Computed values

[RPBE] orthorhombic zirconium disilicide (Cmcm, orthorhombic), added P atom, on a Si site, having kicked out the Si atom (remark: not checked against measurements; a host atom left its site as it relaxed): E_f − E_f,min for P sites, Zr-rich limit bounded by zero native defect formation energy = 3.69 eV, E_f − E_f,min for P sites, Si-rich limit bounded by zero native defect formation energy = 2.23 eV, formation energy relative to the most stable P site, at the midpoint of the chemical potential range = 2.96 eV